{"compound": "NaCrGe2O6", "space_group": "C2/c", "method": "HSE06 hybrid DFT", "calculated minimum direct band gap [eV]": 4.66}
{"compound": "Fe-cordierite (Fe2Al4Si5O18)", "method": "HSE06 hybrid DFT", "calculated minimum direct band gap [eV]": 4.16}